DFT results

## SrBiO2Br [P21/m, no. 11]
r2SCAN+rVV10 results
computed minimum direct energy gap: 4.282 eV

## TiPtSe4 [C2/m]
HSE12 results
computed minimum direct energy gap: 1.381 eV

## cobalt(III) chloride (CoCl3) [P-31m, no. 162]
rVV10 results
computed minimum direct energy gap: 1.071 eV

## Li2MgTiO4 (lithium magnesium titanium oxide) [I-4m2, no. 119]
DFT (r2SCAN) results
computed minimum direct energy gap: 2.353 eV

## CdI2-type calcium iodide [P-3m1, no. 164], nanosheet, 4 layers
GW (G0W0@PBEsol) results
computed minimum direct energy gap: 6.349 eV

## Zn3SSeTe (100) surface [Imm2, no. 44], 6.1 Å film
HSE06@PBE results
computed minimum direct energy gap: 2.397 eV

## MgHg2Zn2Te5 (magnesium mercury zinc telluride) [Imm2, no. 44], (100) surface, 6.7 Å film
hybrid DFT (HSE06) results
computed minimum direct energy gap: 1.654 eV

## TaTe4I [P-1, no. 2], nanosheet, 1 layer
TASK results
computed minimum direct energy gap: 0.908 eV